Computed values

With HSE06 on r²SCAN geometries, we obtain for AlN (space group P63mc) (wurtzite structure, in shear on (11-20) along [0001], other stresses relaxed) (remark: past the first instability in r2SCAN; on a coarse k-mesh that may miss the band edges) a band gap (at r2SCAN's highest stress) of 4.21 eV.
Calculations on BAs (space group F-43m) (in tension along [111], other stresses relaxed) with HSE06 on r²SCAN geometries (remark: on a coarse k-mesh that may miss the band edges) yield a band gap (at r2SCAN's highest stress) of 1.01 eV.
Calculations on an ordered alloy formed by replacing 1 out of every 8 Ga atoms with Zn in gallium(III) arsenide (space group F-43m) (neutral Ga7ZnAs8 supercell, space group F-43m, (111)[11-2] shear, all other stress components relaxed) with DFT (r2SCAN) (remark: on a k-mesh that may miss the band edges) yield a theoretical band gap (from the highest filled to the lowest empty level, so zero if the guest adds carriers, at 0% shear strain) of 0.00 eV, a theoretical band gap (from the highest filled to the lowest empty level, so zero if the guest adds carriers, at 1.4% shear strain) of 0.00 eV, a theoretical band gap (from the highest filled to the lowest empty level, so zero if the guest adds carriers, at 3.5% shear strain) of 0.00 eV, a theoretical band gap (from the highest filled to the lowest empty level, so zero if the guest adds carriers, at 7% shear strain) of 0.00 eV, a theoretical band gap (from the highest filled to the lowest empty level, so zero if the guest adds carriers, at 10.5% shear strain) of 0.00 eV and a theoretical band gap (from the highest filled to the lowest empty level, so zero if the guest adds carriers, at 14% shear strain) of 0.00 eV.
Calculations on the (-112) TB in monoclinic ZrO2 with hybrid DFT (HSE06) (remark: from thin grains and few k-points, so it can be tenths of an eV off; the two grains' band edges are offset, which narrows the gap; a lower structure may exist; may depend on the cell's size) yield a theoretical band gap of 5.10 eV, a highest occupied level relative to the bulk valence band maximum of 0.13 eV and a lowest empty level relative to the bulk conduction band minimum of 0.01 eV.
With DFT (r2SCAN), we obtain for SiC (space group F-43m) (remark: on a k-mesh that may miss the band edges) a theoretical band gap of 1.72 eV. In the lab, SiC (F-43m) shows a band gap of 2.3 eV (3C, indirect).
With HSE06 on r²SCAN geometries, we obtain for an ordered alloy formed by replacing 1 out of every 16 C atoms with Sn in carbon (space group Fd-3m) (cell formula C15Sn, SG F-43m, charge 0, tensile axis [111], other σij = 0) (remark: on a coarse k-mesh that may miss the band edges) a band gap (from the highest filled to the lowest empty level, so zero if the guest adds carriers, at r2SCAN's highest stress) of 2.16 eV.
With HSE06 on r²SCAN geometries, we obtain for an ordered alloy with Sc on 1 of 6 Ga sites in GaN (space group P63mc) (wurtzite structure, neutral Ga5ScN6 cell of symmetry P31m, in tension along [0001], other stresses relaxed) (remark: on a coarse k-mesh that may miss the band edges) a band gap (from the highest filled to the lowest empty level, so zero if the guest adds carriers, at r2SCAN's highest stress) of 2.27 eV.
With DFT-PBEsol, we obtain for the Σ19 (331)[1-10] symmetric tilt grain boundary in diamond-cubic Si (remark: from thin grains and few k-points, so it can be tenths of an eV off) a theoretical band gap of 0.54 eV.
Calculations on BTO (space group P4mm) (tetragonal perovskite structure, in tension along [110], other stresses relaxed) with DFT (r2SCAN) (remark: in r2SCAN the structure is unstable, or nearly so, even before it's strained; on a k-mesh that may miss the band edges) yield a theoretical band gap (at 27.5% tensile strain) of 0.56 eV, a theoretical band gap (at 30% tensile strain) of 0.42 eV, a theoretical band gap (at 32.5% tensile strain) of 0.27 eV, a theoretical band gap (at 35% tensile strain) of 0.12 eV, a theoretical band gap (at 37.5% tensile strain) of 0.00 eV and a theoretical band gap (at 40% tensile strain) of 0.05 eV.
With hybrid DFT (HSE06), we obtain for the (-101) twin boundary in β-Ga2O3 (remark: from thin grains and few k-points, so it can be tenths of an eV off; the two grains' band edges are offset, which narrows the gap) a theoretical band gap of 3.55 eV, a highest occupied level relative to the bulk valence band maximum of 0.35 eV and a lowest empty level relative to the bulk conduction band minimum of -0.18 eV.
Calculations on the Σ9 (221)[1-10] symmetric tilt grain boundary in rock-salt MgO with DFT-PBEsol (remark: from thin grains and few k-points, so it can be tenths of an eV off) yield a theoretical band gap of 2.78 eV.
With DFT (r2SCAN), we obtain for cleavage on the (001) plane of HfO2 (space group P21/c) (baddeleyite structure, axes a < b < c, β = 100°, cut between atomic planes 0.21 Å apart, with O outermost on both sides) (remark: on a k-mesh that may miss the band edges) a theoretical band gap (rigidly separated, far apart) of 3.10 eV.